First-principles data

PBE0 predicts that W₄Ag₂YLaO₁₆ (#5) (remark: doubtful: it includes the strain energy of another functional's geometry) has an enthalpy of mixing ΔH_mix from the C2/m end members LaAgW₂O₈ and YAgW₂O₈ of 5.888 meV per atom.